| formula | space group | system | theory | remark | result |
|---|---|---|---|---|---|
| Cd3ZnSTe3 | P3m1 | - | BEEF-vdW | without LO-TO splitting | highest-frequency Γ mode without LO–TO splitting 251 cm^-1 |
| Pb2Zn3Se3Te2 | R3m | in the Cd2Zn3Se3Te2 lattice | HSE06 | - | calculated minimum vertical band gap 1.409 eV |
| SnTl2Se2O8 | R-3m | - | TM | - | ΔEf -0.93 eV atom⁻¹ |
| SrLaAg2Sn2 intermetallic | P-3m1 | - | r2SCAN+SOC | - | ΔEf -0.63 eV atom⁻¹ |
| Sc2ZrIn | P4/mmm | +2% biaxial strain in the (001) plane | r2SCAN+D3(BJ)-ATM | - | density of states within about 0.2 eV of the Fermi energy 0.867 states/eV per atom; Fermi velocity averaged over the Fermi surface 3.443 10⁵ m/s; energy difference ΔE with respect to the unstrained lattice 3.609 meV per atom; average in-plane stress (tensile positive) 1.298 GPa |
| Ba2Pt3 | R-3m | - | r2SCAN | - | calculated band gap Eg 0.00 eV |
| PdSi2 (palladium silicide) | I4/mcm | - | HSEsol | - | V/N 14.4 Å3/atom |
| laurite (ruthenium disulfide) | - | under 9 GPa pressure | r2SCAN | - | G_Hill 144.6 GPa; E_VRH 357.4 GPa; elastic tensor component C11 502.4 GPa; elastic tensor component C12 87.54 GPa; elastic tensor component C44 113.2 GPa |
| BaCaMo4O8 (barium calcium molybdenum oxide) | Amm2 | - | PBEsol+DMFT | - | long-time d-shell moment in the paramagnet (maximum over sites) 0.706 μB; largest instantaneous d-shell magnetic moment 1.724 μB; mass enhancement m*/m 2.644 |
| Zr2AuAg intermetallic | Cmmm | - | r2SCAN+rVV10 | - | V/N 19.2 Å3/atom |
| Pd7Fe intermetallic | Fm-3m | - | r2SCAN+rVV10 | - | density of states within about 0.2 eV of the Fermi energy 1.002 states/eV per atom; spin polarisation near the Fermi level -64.96 %; largest local magnetic moment (spin contribution) 3.625 μB |
| FeIn3 intermetallic | P42/mnm | - | HSE06 | doubtful: a missing or small moment may come from starting with too little spin, or none | lowest zone-center optical phonon frequency (negative if imaginary) 49.10 cm^-1 |